DFT results

DFT-r2SCAN run on Ni5Be4Te in P4/nmm finished: mass per unit volume = 6.67 g/cc, cohesive energy = 4.47 eV/atom, DOS at the Fermi level = 0.40 per eV per atom
DFT-r2SCAN run on Os6Ti2Sc6SrBaSb2 in Pmm2 finished: mass per unit volume = 8.62 g/cc, energy relative to competing phases = 15 meV per atom, cohesive energy = 5.78 eV/atom, DOS at the Fermi level = 0.43 per eV per atom
DFT-r2SCAN run on AlZn in R-3m finished: mass per unit volume = 5.03 g/cc, energy relative to competing phases = 26 meV per atom, cohesive energy = 2.51 eV/atom, DOS at the Fermi level = 0.29 per eV per atom
DFT-r2SCAN run on Al2BeSiO6 in Pmna finished: mass per unit volume = 3.65 g/cc, energy relative to competing phases = 52 meV per atom, cohesive energy = 6.39 eV/atom